With ωB97M-V//ωB97X-D3(BJ), we obtain for Br⁻ production from gas-phase BrF by electron attachment with F atom loss (remark: not checked against measurements) a reaction threshold energy from thermochemistry at 0 K of -0.74 eV. With r2SCAN-D4//ωB97X-D3(BJ), we obtain for the gas-phase dissociative ionization e⁻ + SiH3(CH2Ph) → SiH2(CH2Ph) + H⁺ + 2 e⁻ (remark: not checked against measurements) a reaction threshold energy from thermochemistry at 0 K of 17.32 eV.